Simulation summary

Calculations on stannite-type copper zinc germanium sulfide (+2.4% uniaxial strain along [001], other dimensions held) with MACE-MPA-0+D3(BJ) (machine-learned potential) yield a strain-induced change in total energy of 3.300 meV atom⁻¹ and a uniaxial stress (tension positive) of 2.371 GPa.
Calculations on MoLa6O12 (R-3) (+0.75% biaxial strain in the (10-10) plane) with MACE-MPA-0 (machine-learned potential) yield a strain-induced change in total energy of 0.991 meV atom⁻¹ and an avg. in-plane stress (+ = tension) of 1.287 GPa.
With r2SCAN meta-GGA, we obtain for In4HgSb4S (R3m) (-1% uniaxial strain along [1-100]) a strain-induced change in total energy of 0.506 meV atom⁻¹ and a uniaxial stress (tension positive) of -0.501 GPa.
Calculations on Zn2CdSSe2 (Cm) (+1% uniaxial strain along [100]) with rev-vdW-DF2 yield a strain-induced change in total energy of 1.202 meV atom⁻¹ and a uniaxial stress (tension positive) of 0.872 GPa.
With SevenNet-l3i5 (machine-learned potential), we obtain for Mn2AlGe (I4mm) (+1% uniaxial strain along [110]) a strain-induced change in total energy of 0.708 meV atom⁻¹ and a uniaxial stress (tension positive) of 1.603 GPa.
With r2SCAN meta-GGA, we obtain for AlScN2 (R-3m) (-1.6% uniaxial strain along [11-20]) a strain-induced change in total energy of 3.451 meV atom⁻¹ and a uniaxial stress (tension positive) of -6.918 GPa.
Calculations on Cd7MgSSe7 (P3m1) (-1.5% biaxial strain in the (0001) plane) with PET-OMAD-S+D3(BJ) (machine-learned potential) yield a strain-induced change in total energy of 3.070 meV atom⁻¹ and an avg. in-plane stress (+ = tension) of -1.250 GPa.
Calculations on Ru2YP2 (I4/mmm) (+3.38% shear strain between [100] and [001]) with PET-OMat-S (machine-learned potential) yield a strain-induced change in total energy of 4.768 meV atom⁻¹ and a τ of 2.834 GPa.
Calculations on delafossite AgAlO2 (R-3m) (+1.6% biaxial strain in the (0001) plane) with GGA-PBEsol yield a strain-induced change in total energy of 5.742 meV atom⁻¹ and an avg. in-plane stress (+ = tension) of 5.429 GPa.
Calculations on Si2S3O (C2) (+1% biaxial strain in the (010) plane) with r2SCAN meta-GGA yield a strain-induced change in total energy of 1.168 meV atom⁻¹ and an avg. in-plane stress (+ = tension) of 0.896 GPa.
Calculations on Ga2SiS (I-42d) (+2% uniaxial strain along [100], other dimensions held) with r2SCAN-L yield a strain-induced change in total energy of 2.145 meV atom⁻¹ and a uniaxial stress (tension positive) of 1.933 GPa.
Calculations on 9R-barium metasilicate (-1.2% biaxial strain in the (11-20) plane) with PET-OMat-S (machine-learned potential) yield a strain-induced change in total energy of 3.596 meV atom⁻¹ and an avg. in-plane stress (+ = tension) of -3.988 GPa.